{"formula": "niobium diarsenide", "sg": "C2/m, no. 12", "xc": "optB86b-vdW", "calculated E_gap (HOMO-LUMO) [eV]": 0.000}
{"formula": "intermetallic Y₂ScAu₂", "sg": "P4/mbm, no. 127", "case": "(1 0 1) slab, 11.8 Å film", "xc": "N12", "remark": "doubtful: it includes the strain energy of another functional's geometry", "surface energy per unit area [J m⁻²]": 1.26}
{"formula": "intermetallic Ir₃Rh", "sg": "P6₃/mmc, no. 194", "case": "(0001) slab, 11.0 Å film", "xc": "HSEsol", "remark": "doubtful: it includes the strain energy of another functional's geometry", "surface energy per unit area [J m⁻²]": 2.98}
{"formula": "MnCoPtAl", "sg": "F-43m", "case": "(110) surface, 4.2 Å film", "xc": "GGA-PBEsol", "magnetic moment [Bohr magnetons per atom]": 1.20}
{"formula": "CuLiPd₂Sr₄As₄", "sg": "Imm2, no. 44", "xc": "PET-OMat-S (machine-learned potential)", "formation energy from the elements [eV/atom]": -0.93}
{"formula": "Cu₄MnTe₄ (copper manganese telluride)", "sg": "I4̄2m, no. 121", "xc": "r²SCAN", "ρ_calc [g/cm³]": 6.465, "avg. NN distance rNN [angstrom]": 2.573, "cell length a [angstrom]": 5.923, "c lattice constant [angstrom]": 12.00, "average distance from Te to its 5 nearest neighbors [angstrom]": 2.606}
{"formula": "Si₃Ge₂Sn", "sg": "I4̄m2, no. 119", "xc": "MACE-MPA-0 (machine-learned potential)", "formation energy from the elements [eV/atom]": 0.07}
{"formula": "ScTi2Al4", "sg": "I4/mmm", "xc": "HISS", "DOS near EF (about ±0.4 eV) [states/eV per atom]": 0.548}
{"formula": "intermetallic Mg₄YCu", "sg": "Cmmm, no. 65", "xc": "LDA", "DOS near EF (about ±0.4 eV) [states/eV per atom]": 0.507}
{"formula": "La₃Ga₃Ge (lanthanum gallium germanide)", "sg": "Imm2, no. 44", "case": "neutral Ge monovacancy, 35-atom cell, from the pure elements", "xc": "r²SCAN", "E_form [eV]": 2.52}
{"formula": "MgCaTe₂O₈", "sg": "P3̄m1, no. 164", "xc": "vdW-DF3-opt1", "calculated band gap [eV]": 1.94}
{"formula": "Cd₂MgSeTe₂", "sg": "P3m1, no. 156", "case": "Sb at the Te position (site 4 of 4), 1 in 12", "xc": "GGA-PBEsol", "remark": "doubtful: the moment doesn't fit the electron count, so bands are partly filled on this k-mesh", "calculated widest DOS gap near the Fermi level EF [eV]": 0.224, "calculated E_gap (HOMO-LUMO) [eV]": 0.000}
{"formula": "intermetallic Pt₂Al₃", "sg": "P3̄m1, no. 164", "case": "neutral Pt-on-Al antisite defect (11-fold site), 45-atom cell", "xc": "GGA-PBEsol", "DOS near EF (about ±0.4 eV) [states/eV per atom]": 0.241}
{"formula": "intermetallic CoNi₂Zn", "sg": "R3̄m, no. 166", "case": "(101̄0) slab, 3.6 Å film", "xc": "GGA-PBEsol", "workfunction [eV]": 4.85}
{"formula": "intermetallic Ca₂RhPt₃Ga₄", "sg": "P4̄m2, no. 115", "case": "neutral Pt monovacancy (4-fold site), 30-atom cell", "xc": "HSE", "DOS near EF (about ±0.4 eV) [states/eV per atom]": 0.339}
{"formula": "orthorhombic perovskite potassium niobium oxide", "case": "Na at the K position, 1 in 6", "xc": "LDA", "remark": "doubtful: it includes the strain energy of another functional's geometry", "substitution energy [eV]": 0.57}